Calculated properties

At the PBE0-D3(BJ)/SMD//B3LYP-D4 level, the aqueous cleavage of the Si-O bond of Si(OSiH3)F2-OSiH3 (a cluster model of SiO2) by H3PO4 (6 further explicit waters, etchant at 1 mol/L, associative path) (remark: this method missed its lab check) shows a ΔG(separated reactants → product complex) at 25 °C of 46.1 kJ/mol.
At the PBE0-D3(BJ)/SMD//B3LYP-D4 level, the breaking of the Si-Ge bond in a cluster model of SiGe, Si(GeH3)(OH)2-GeH3, on reaction with F⁻ in the aqueous phase (explicit solvation by 4 further H2O, 1 mol dm⁻³ etchant, by an associative mechanism) (remark: this method missed its lab check) shows a ΔG(separated reactants → product complex) at 25 °C of -58.1 kJ/mol.
At the r2SCAN-D4/SMD//B3LYP-D4 level, the aqueous cleavage of the Si-C bond of SiF3-CH2Si(OH)3 (a cluster model of SiC or SiCO) by F⁻ (3 further explicit waters, etchant at 1 mol/L, associative path) (remark: this method missed its lab check) shows a ΔG(separated reactants → product complex) at 25 °C of -117.9 kJ/mol.
According to r2SCAN-D4/SMD//B3LYP-D4, the aqueous cleavage of the Ge-O bond of GeCl(OH)2-OGeH3 (a cluster model of GeO2) by H3PO4 (3 further explicit waters, etchant at 1 mol/L, associative path) (remark: this method missed its lab check) has a ΔG(separated reactants → product complex) at 25 °C of 15.3 kJ/mol.
At the ωB97M-V/SMD//B3LYP-D4 level, the aqueous cleavage of the Si-H bond of Si(CH3)3-H (a cluster model of hydrogen-rich SiC or SiCO) by F⁻ (explicit solvation by 3 further H2O, 1 mol dm⁻³ etchant, by an associative mechanism) (remark: this method missed its lab check) shows a ΔG(separated reactants → product complex) at 25 °C of 4.4 kJ/mol.
According to PBE0-D3(BJ)/SMD//B3LYP-D4, the cleavage of the Si-N bond in Si(NH2)(OH)2-N(SiH3)2 (Si3N4 cluster model) by aqueous HF in the presence of H3PO4 (associative mechanism, 3 additional explicit waters, preformed etchant complex at 1 mol/L) (remark: this method missed its lab check) has a ΔG(separated reactants → product complex) at 25 °C of -62.9 kJ/mol.
According to LC-ωPBE-D3(BJ)/SMD//B3LYP-D4, Si-O bond cleavage in Si(OH)F2-OH by H2PO4⁻ in aqueous solution (explicit solvation by 3 further H2O, 1 mol dm⁻³ etchant, by an associative mechanism) (remark: this method missed its lab check) has a ΔG(separated reactants → product complex) at 25 °C of 6.6 kJ/mol.
At the ωB97M-V/C-PCM//B3LYP-D4 level, NH2O⁻-driven scission of the Si–P bond of SiH2(OH)–PH2, a cluster model of P-doped silicon, in aqueous solution (explicit solvation by 3 further H2O, 1 mol dm⁻³ etchant, by an associative mechanism) (remark: this method missed its lab check) shows a ΔG(separated reactants → product complex) at 25 °C of -85.3 kJ/mol.
According to LC-ωPBE-D3(BJ)/SMD//B3LYP-D4, the aqueous cleavage of the In-O bond of In(OH)2(H2O)-OGa(OH)2(H2O) (a cluster model of an oxide of In, Ga, Zn or Sn, such as IGZO or ITO) by HF2⁻ (3 further explicit waters, etchant at 1 mol/L, a path on which the metal first binds the new group) (remark: this method missed its lab check; includes the metal's uptake of water; the metal may hold too few waters; forms with a further bridge, which can be much lower, were left out) has a ΔG(separated reactants → product complex) at 25 °C of -50.8 kJ/mol.
According to PBE0-D3(BJ)/SMD//B3LYP-D4, water-induced Si–O bond scission in aqueous Si(OH)F2-OSiH3 (a molecular model of SiO2) (+6 explicit H2O, pure H2O, associative) (remark: this method missed its lab check) has a ΔG(separated reactants → product complex) at 25 °C of 8.6 kJ/mol.
According to r2SCAN-D4/SMD//B3LYP-D4, the scission by aqueous HF2⁻ of the Sn–N bond in a Sn(OH)3-NHSn(OH)3 cluster modeling the oxidized surface of tin nitride (with 3 extra explicit water molecules and 1 M etchant, route where the new group first attaches to the metal) (remark: this method missed its lab check; includes the metal's uptake of water; the metal may hold too few waters; forms with a further bridge, which can be much lower, were left out) has a ΔG(separated reactants → product complex) at 25 °C of -196.2 kJ/mol.